DFT results

Compound	Space group	Method	Result
Ca2Mg12In7	P-3	r2SCAN	average Bader charge of Ca 1.32 e; average Bader charge of Mg 1.37 e; average Bader charge of In -2.73 e
Pb2HgNpO6	R3	r2SCAN	average Bader charge of Pb 1.43 e; average Bader charge of Hg 1.11 e; average Bader charge of Np 2.74 e; average Bader charge of O -1.12 e
BaRhAl	Pnma	r2SCAN	average Bader charge of Ba 1.13 e; average Bader charge of Rh -2.41 e; average Bader charge of Al 1.29 e
Rh2CuZn8	Immm	r2SCAN	average Bader charge of Rh -0.75 e; average Bader charge of Cu -0.36 e; average Bader charge of Zn 0.23 e
Ca5Pt2Au	I4/mcm	r2SCAN	average Bader charge of Ca 1.29 e; average Bader charge of Pt -2.01 e; average Bader charge of Au -2.40 e
MnIrGa	Pnma	r2SCAN	average Bader charge of Mn 0.78 e; average Bader charge of Ir -1.26 e; average Bader charge of Ga 0.48 e
PdAg4Au5	P4/mmm	r2SCAN	average Bader charge of Pd 0.06 e; average Bader charge of Ag 0.22 e; average Bader charge of Au -0.19 e
CoIn5	I4/mcm	r2SCAN	average Bader charge of Co -0.37 e; average Bader charge of In 0.07 e
Cr4GaGeC2	P-6m2	r2SCAN	average Bader charge of Cr 1.07 e; average Bader charge of Ga -0.46 e; average Bader charge of Ge -0.64 e; average Bader charge of C -1.59 e
FeBON	P4/nmm	r2SCAN	average Bader charge of Fe 0.91 e; average Bader charge of B 2.28 e; average Bader charge of O -1.52 e; average Bader charge of N -1.67 e
V3As2O9	P4bm	r2SCAN+U+rVV10	average Bader charge of V 2.14 e; average Bader charge of As 1.86 e; average Bader charge of O -1.13 e
C5H7NO	P21/c	r2SCAN+rVV10	average Bader charge of C 0.28 e; average Bader charge of H 0.18 e; average Bader charge of O -1.28 e; average Bader charge of N -1.38 e
Cs2Ni3PuF12	C2/m	r2SCAN+U	average Bader charge of Cs 0.94 e; average Bader charge of Ni 1.50 e; average Bader charge of Pu 2.76 e; average Bader charge of F -0.76 e
HfZr2Sb3	Cmcm	r2SCAN	average Bader charge of Hf 1.12 e; average Bader charge of Zr 1.30 e; average Bader charge of Sb -1.24 e
K4BeP2	R-3m	r2SCAN+rVV10	average Bader charge of K 0.75 e; average Bader charge of Be 1.50 e; average Bader charge of P -2.25 e
Y4AuZn2Al	R-3m	r2SCAN	average Bader charge of Y 1.53 e; average Bader charge of Au -2.20 e; average Bader charge of Zn -1.22 e; average Bader charge of Al -1.50 e
C17H15ClO	P-1	r2SCAN+rVV10	average Bader charge of C 0.04 e; average Bader charge of H 0.06 e; average Bader charge of O -1.19 e; average Bader charge of Cl -0.27 e
MgMn4O8	R-3m	r2SCAN+U	average Bader charge of Mg 1.76 e; average Bader charge of Mn 1.87 e; average Bader charge of O -1.16 e
Y5Rh6Zn	Immm	r2SCAN	average Bader charge of Y 1.60 e; average Bader charge of Rh -1.36 e; average Bader charge of Zn 0.14 e
YAgAl3	I-4m2	r2SCAN	average Bader charge of Y 1.60 e; average Bader charge of Ag -1.55 e
Sr6Bi2Al12O27	R3	r2SCAN	average Bader charge of Sr 1.66 e; average Bader charge of Bi 1.84 e; average Bader charge of Al 2.56 e; average Bader charge of O -1.64 e
C14H18N2S6	P-1	r2SCAN+rVV10	average Bader charge of C 0.03 e; average Bader charge of H 0.02 e; average Bader charge of N -1.28 e; average Bader charge of S 0.29 e
La3In2Ga2	C2/m	r2SCAN	average Bader charge of La 1.32 e; average Bader charge of In -1.08 e; average Bader charge of Ga -0.89 e
Ag2Zn3Al	C2/c	r2SCAN	average Bader charge of Ag -0.47 e; average Bader charge of Zn 0.04 e; average Bader charge of Al 0.84 e
VNi15Ge4	P4/mmm	r2SCAN	average Bader charge of V 1.17 e; average Bader charge of Ni -0.13 e; average Bader charge of Ge 0.20 e
Ag4AuZn10	C2/m	r2SCAN	average Bader charge of Ag -0.36 e; average Bader charge of Au -0.83 e; average Bader charge of Zn 0.22 e
KBaPuBr6	P42nm	r2SCAN+U	average Bader charge of K 0.86 e; average Bader charge of Ba 1.60 e; average Bader charge of Pu 1.98 e; average Bader charge of Br -0.74 e
CmIBr2	C2/m	r2SCAN+rVV10	average QTAIM charge on Cm 1.89 e; average Bader charge of I -0.59 e; average Bader charge of Br -0.65 e
LiMn3(HSeO3)6(SeO3)2	R-3	r2SCAN+U	average Bader charge of Li 0.92 e; average Bader charge of Mn 1.90 e; average Bader charge of H 0.64 e; average Bader charge of Se 2.10 e; average Bader charge of O -1.14 e
C7H5CdN3S2	P21/c	r2SCAN+rVV10	average Bader charge of Cd 1.24 e; average Bader charge of C 0.31 e; average Bader charge of N -1.38 e; average Bader charge of H 0.08 e; average Bader charge of S 0.16 e
ZrPd3Au2	Cmmm	r2SCAN	average Bader charge of Zr 1.86 e; average Bader charge of Pd -0.32 e; average Bader charge of Au -0.45 e
Ba2CuTaO6	Fm-3m	r2SCAN	average Bader charge of Ba 1.59 e; average Bader charge of Cu 1.47 e; average Bader charge of Ta 2.91 e; average Bader charge of O -1.26 e